Computed values

formula, method, remark, reaction energy (each species adsorbed separately) [eV]
"loss of one H atom from adsorbed CH3N(CH)CH3 to the Al/Ni-terminated NiAl(110) surface, leaving CH3N(C)CH3* and H*", optB88-vdW//rev-vdW-DF2, not checked against measurements, 0.13